{"formula": "(0001) ZnS surface", "sg": "P6₃mc", "case": "wurtzite structure, slab thickness 18.8 Å, 1×1 cell relaxed, cleavage across the 2.34 Å interplanar gap, Zn and S terminations, Zn-terminated side, S site 0.58 Å beneath the surface atom", "xc": "DFT (r2SCAN)", "remark": "may depend on the slab's thickness", "outward displacement from the ideal bulk position [angstrom]": 0.12, "lateral displacement relative to the bulk-terminated position [angstrom]": 0.00, "QTAIM atomic charge [e]": -0.94, "d_min(S-Zn) [angstrom]": 2.273}
{"formula": "(101̄0) Pd₂Si surface", "sg": "P6̄2m", "case": "Fe2P-type structure, 16.8 Å slab, relaxed in the 1×1 cell, cut between atomic planes 1.49 Å apart, with Pd and Si outermost on one side and Pd on the other, on the side cut with Pd and Si outermost, for the Pd atom 0.37 Å below the outermost atom", "xc": "DFT (r2SCAN)", "remark": "may depend on the slab's thickness; the slab may have begun to change phase, so it may depend on the thickness", "outward displacement from the ideal bulk position [angstrom]": -0.33, "lateral displacement relative to the bulk-terminated position [angstrom]": 0.11, "QTAIM atomic charge [e]": -0.47, "d_min(Pd-Si) [angstrom]": 2.396}